With r²SCAN+rVV10, we obtain for an isolated slab with 5 metal-atom layers built from bulk ferroelectric Pca21 HfO2 in the (111) orientation (bulk P along [001], H2O surface density of 4 per 45 Å² on each of the two faces) (remark: not checked against measurements) an average M–(μ_2-OH) bond length at the P+ surface of 2.18 Å, a mean Bader charge of μ_2-OH on the face at the positive end of the polarization of -0.71 e, an average M–(μ_3-OH) bond length at the P+ surface of 2.28 Å, a mean Bader charge of μ_3-OH on the face at the positive end of the polarization of -0.69 e, a mean metal–H2O distance for H2O bonded to 1 metal atom at the positive polar face of 2.41 Å and an average QTAIM charge of H2O with 1 cation neighbor at the surface with positive polarization charge of -0.01 e.

With r²SCAN-D4//PBE0-D3(BJ), we obtain for the gas-phase reaction ZnH(iPr) → ZnH2 + propene (remark: not checked against measurements) a ΔH‡_298K for a single step of 165.0 kJ/mol.

With HSE06 hybrid DFT, we obtain for a single N-for-O substitution in amorphous-phase Ga2O3 (3-fold O site, pre-defect bonds to Ga of 1.83/1.90/1.93 Å) (remark: a learned potential made the glass; not checked against measurements, and a related check on crystals missed; a single hole may be bound too weakly; one site in one model) an effective two-electron correlation energy (U_eff) of 0.33 eV.

With transition-state theory on r²SCAN-D4//PBE0-D3(BJ), we obtain for the gas-phase reaction Mg(OEt)2 → MgH(OEt) + MeCHO (remark: not checked against measurements; the saddle lies below the separated products) a log10 of the high-pressure-limit rate constant in s⁻¹ at 200 °C of -0.5, a log10 of the high-pressure-limit rate constant in s⁻¹ at 300 °C of 2.1 and a log10 of the high-pressure-limit rate constant in s⁻¹ at 400 °C of 3.9.

Calculations on SiGe (F-43m) with Pb on 6.25% of the Si sites (1.5×10²¹ cm⁻³) (ordered alloy, periodic array of neutral dopants, at the undoped r2SCAN lattice, no spin-orbit coupling) with LAK on r²SCAN geometries (remark: not checked against measurements) yield a number of mobile carriers per dopant in the bands of the host of 0.00.

With transition-state theory on HSE06-D3(BJ)//r²SCAN+rVV10, we obtain for the reaction N-H* + MoCl5 → N-MoCl4* + HCl on α-cristobalite SiO2(101) surface with 4.9 NH2 groups per nm² (at a gas pressure of 10 Pa, in a 1.63 nm² simulation cell) (remark: r2SCAN+rVV10 missed its lab check on sticking probabilities; the adsorbed by-product has given its proton to another atom; the slab has a lower form; the surface is metastable, as it has a lower form) a log10 of the backward rate constant (s⁻¹) at 250 °C of 9.5.

Calculations on an isolated slab with 6 metal-atom layers built from bulk ferroelectric Pca21 Hf0.5Zr0.5O2 in the (001) orientation (polar axis c, Hf and Zr in alternate planes, with 2 × (F⁻ added on the positive face and O replaced by F on the negative face) per 26 Å² cell, faces named by its polarization as cut) with LDA on r²SCAN+rVV10 geometries (remark: not checked against measurements; the film left that phase as it relaxed, and what it became depends on the search; rough, as the bare film leaves this phase) yield an energy change relative to the clean slab per surface charge pair added, with HF uptake and H2O release (negative if favourable) of -3.324 eV.

Calculations on aqueous [Ir(NH3)4(H2O)2]³⁺ (octahedral, singlet) with B3LYP-D4/C-PCM with no outer waters yield a highest vibrational wavenumber in the harmonic approximation of 3781 cm⁻¹.

With r²SCAN+rVV10, we obtain for wurtzite Al0.67Sc0.33N with Ga on 8.33% of the cation sites ((0001) film at +1% biaxial strain, one quasi-random Al28Sc16Ga4N48 cell, single domain) (remark: not checked against measurements) an e33 of 2.84 C/m², an e31 of -0.71 C/m², an e15 of -0.18 C/m² and an e31,eff of a substrate-clamped thin film of -2.70 C/m².

With HSE06 on r²SCAN geometries, we obtain for an O atom (bonded to 2 In and 1 Ga; 2.98 Å from the defect) at an O vacancy holding one H (charge +1; as H on metal; the missing O was bonded to 2 In and 2 Ga; nearest metals In at 2.2 Å, Ga at 2.4 Å, Ga at 2.4 Å, In at 2.8 Å and Ga at 3.4 Å) in amorphous ternary oxide containing indium and gallium in a mole ratio of 1 to 1 (remark: such values missed their lab check; a learned potential made the glass) a ¹⁷O quadrupole coupling C_Q (eQV_zz/h) of -4.77 MHz.

Calculations on a C atom (in C8H25HfN4; bonded to 3 H and N; one of 8 alike) of reacted Hf(NMe2)4 (turned into C8H25HfN4 (with H from the slab, on O and Ti)) on hydroxylated anatase TiO2(001) surface (4.7 terminal OH/nm²) (surface coverage 0.78 nm⁻²) with HSE06 ΔSCF on r²SCAN+rVV10 geometries (remark: not checked against measurements; the real surface's full reconstruction is left out; other products may be lower) yield a C 1s XPS chemical shift vs. C bonded to 3 H and one N in gaseous tetrakis(dimethylamido)hafnium of -0.31 eV.

Calculations on the gas-phase reaction La(acnac)3 → La(acnac)2 + acnac (acnac: 4-methylamino-3-penten-2-onato) with a collision-limit estimate on r²SCAN-D4//PBE0-D3(BJ) (remark: not checked against measurements; the functionals disagree widely) yield a log₁₀ of the upper-bound high-pressure-limit rate coefficient in s⁻¹ at 200 °C of -25.9, a log₁₀ of the upper-bound high-pressure-limit rate coefficient in s⁻¹ at 300 °C of -17.7 and a log₁₀ of the upper-bound high-pressure-limit rate coefficient in s⁻¹ at 400 °C of -12.0.